DFT results

According to RPBE//r2SCAN+rVV10, the etch step Cl(g) → Cl (on the site's own Si), with the surface's Ge-Si parted (the first reaction of Cl• near the Si-Si back bond of (*Ge)(*Si)SiCl2; once the site has reacted with 1 Cl2) on Si0.5Ge0.5(100)-(2×1), with one Cl on each dimer atom (1.22 nm² cell) (remark: not checked against measurements; includes the strain of a crowded layer; one random arrangement of the alloy; without the halogen atom's spin-orbit coupling) has an energy of adsorption before the reaction step (negative if bound) of -0.09 eV and a reaction energy from the separated reactants to the product of -1.63 eV. According to rev-vdW-DF2, the reaction AlH3Cl* + NiCl* → AlH2Cl* + NiHCl* on Al-terminated Ni2Al3(10-11) (remark: this method puts whole depositions too far uphill) has a reaction energy E_rxn, non-interacting separate adsorbates of -0.05 eV. At the r2SCAN+rVV10 level, the reaction O-Ni(dmamp)* + H2O → O-Ni(OH)* + Hdmamp (co-reactant's ligand exchange; following O-H* + Ni(dmamp)2 → O-Ni(dmamp)* + Hdmamp; the grafted Ni is bonded to one O and one OH of the surface; dmamp = 1-dimethylamino-2-methyl-2-propoxo) on α-cristobalite SiO2(101) with 4.9 single silanols per nm² (1.63 nm² cell) (remark: the reference surface isn't in its lowest form; the reference surface relaxed to a lower form) shows a Ni-O internuclear distance across the new bond in the optimized product structure of 1.79 Å. According to DFT-LDA, polar orthorhombic (Pca21) Hf0.75Zr0.25O2 with Ca on 3.12% of the cation sites and compensating vacancies on 1.56% of the O sites (stress-free, one quasi-random Hf23Zr8CaO63 cell, uniform polarization reversal with oxygen crossing the cation planes, through Pbcm) (remark: not checked against measurements) has a ferroelectric switching energy barrier of 155.7 meV per formula unit, an energy offset of the reversed-polarization state from the starting state, without dopant migration of -1.7 meV per formula unit and a spontaneous polarization Ps (half the switched charge along c) of 65.9 μC cm⁻². At the r2SCAN on HSE06 geometries level, Co replacing La (CoLa) in hexagonal lanthana (P-3m1, #164) (charge +2, spin 3, about Cs symmetry, nucleus: O with 1 Co at 1.84 Å and 3 La at 2.40 Å, 1.84 Å from the atom with the most spin) (remark: a lower, rearranged state exists; in a test radical the isotropic part was over 25% off the all-electron value) shows an isotropic ¹⁷O HFCC of -13.7 MHz and a uniaxial hyperfine constant b of the oxygen-17 nucleus (A∥ = a + 2b) of -3.82 MHz. According to LAK on r2SCAN geometries, an O atom (bonded to 3 Ga; 2.72 Å from the defect) at interstitial H (charge -1; as H on metal; nearest metals Ga at 1.6 Å, Ga at 3.3 Å, Ga at 3.4 Å, Ga at 3.5 Å and Ga at 3.5 Å) in amorphous gallium-zinc oxide (2:1 Ga:Zn) (remark: such values missed their lab check; a learned potential made the glass; usually not the lowest form at this charge) has a C_Q(¹⁷O) of 5.93 MHz. According to r2SCAN meta-GGA, a Ga atom (bonded to 5 O at 1.84 to 2.34 Å) in amorphous gallium-zinc oxide (5:1 Ga:Zn) (sample 8, generated by quenching, no defect introduced) (remark: such values missed their lab check; a learned potential made the glass; the sign means little, as η is near 1) has a C_Q (e²qQ/h) of ⁷¹Ga of 10.9 MHz and an electric-field-gradient (EFG) asymmetry η of 0.91. At the optB88-vdW//rev-vdW-DF2 level, the reaction CH3CHCH* → CH3CCH* + H* on Si-terminated Mo5Si3(110) (remark: the same calculation in rev-vdW-DF2 missed its lab check) shows an activation barrier relative to the adsorbed reactant of 0.72 eV. At the ωB97X-D3(BJ) level, the reactant complex of the gas-phase protolysis NbI5 + (CH3)2NNH2 → Nb(CH3N(CH3)NH)I4 + HI (singlet) shows a H–I distance (bond formed in the reaction) of 3.06 Å and a Mayer bond order of the H–I bond formed in the reaction of 0.00. At the RPBE//rev-vdW-DF2 level, SiCl3CH3* → SiCl2CH3* + Cl* on Co/Si-terminated CoSi2(110) (remark: the reactant is unbound in this method, so this means little) shows an activation barrier relative to the adsorbed reactant of 1.00 eV. According to DD-r2SCAN, the S-S pair (SC–SC) in diamond (carbon) (lowest-energy structure taken separately for each charge) has a lowest principal value of the force dipole tensor at defect charge q = 0 (positive when it dilates the crystal) of 30.8 eV, an intermediate eigenvalue of the elastic dipole tensor in charge state 0 (positive for lattice expansion) of 30.8 eV and an elastic dipole tensor, max. principal value (q = 0, > 0 for expansion) of 74.9 eV. At the r2SCAN with half a core hole level, an O atom (of a hydroxyl; neighbours In at 2.17 Å (which has 5 O), In at 2.26 Å (6 O), Zn at 2.26 Å (5 O); H at 0.971 Å; 0.97 Å from the defect) at interstitial H (charge +1; as a hydroxyl; nearest metals In at 2.6 Å, Zn at 2.7 Å, In at 2.8 Å, Zn at 2.9 Å and In at 3.0 Å) in amorphous In-Ga-Zn-O (In:Ga:Zn = 1:2:1) (remark: such values missed their lab check; a learned potential made the glass) shows an O K-edge XANES onset shift (same atom, with defect minus without) of 2.48 eV and an O K-edge NEXAFS centroid shift referenced to the same atom without the defect of 1.28 eV. At the ωB97X-D3(BJ) level, the gas-phase abstraction Ir(EtCp)(CO)2 + O → Ir(cyclo[C(CHCH3)CHCHCHCH])(CO)2 + OH shows a d(C-H) for the reacting bond of reactant 1 of 1.10 Å, a Mayer bond order of the first reactant's reacting carbon–hydrogen bond of 0.94, a Hirshfeld stockholder charge of the first reactant's iridium atom of 0.04 e and a net atomic charge on the first reactant's reaction-site C from Hirshfeld population analysis of -0.07 e. According to DFT (PBEsol), F interface diffusion at the Rh(111) ∥ α-Al2O3(0001) CSL interface (Al-terminated) (commensurate 3:1 interface supercell, rotated 30°, Al2O3 strained -2.2%/-2.2%) (remark: the same calculation in r2SCAN missed its lab check; an idealized interface; the cell's two interfaces act on each other across the thin layer) has a migration energy of the F–vacancy pair on Rh sites along [-101] of 2.21 eV and a migration energy of the F–vacancy pair on Rh sites along [1-21] of 2.21 eV. At the r2SCAN+rVV10 level, a bilayer of PtSSe (Se-Pt-S from the bottom) on PtSSe (S-Pt-Se from the bottom) in AbC AbC stacking (bottom-up stacking notation, uppercase anions) (remark: not checked against measurements) shows a valence band edge vs. the vacuum level above the top surface (at 0.25 of the way along Γ→K) of -6.348 eV, a layer 1 character of the valence-band maximum (bottom layer = 1) of 50 %, a layer 2 character of the valence-band maximum (bottom layer = 1) of 50 %, an E_CBM − E_vac(top) at 0.50 of the way from Γ to M of -5.110 eV, a layer-resolved CBM weight (layer 1, numbered bottom to top) of 50 % and a layer-resolved CBM weight (layer 2, numbered bottom to top) of 50 %. At the harmonic transition-state theory on rev-vdW-DF2 level, the reaction Ru(acac)2(CO)2* → Ru(acac)(CO)2* + acac* on Al-terminated RuAl(100) precovered with 1.9 CH3CH(CH2)CH3 per nm² (1.61 nm² cell, acac: acetylacetonate) (remark: this method missed its lab check on clean surfaces' barriers; may be too fast, as any rise to the separated fragments isn't counted) shows a log10 of the forward rate constant in s⁻¹ at 200 °C of 12.8, a log10 of the forward rate constant in s⁻¹ at 300 °C of 13.1 and a log10 of the forward rate constant in s⁻¹ at 400 °C of 13.1.